Calculated properties

Within ΔSCF r²SCAN with Berry-phase dipoles, OV⁰ in 3C-SiC at (+0.8, −1.2, 0)% strain is found to have a Stark dipole Δμ_z of -0.493 D.